DFT results

Crystal	Symmetry	System	Method	Hole mass (harmonic mean over directions) [m_e]
ordered Mg0.5Cd0.5SnO3	R3, #146	+0.5% isotropic strain within the (0001) plane	PBEsol+D3	2.160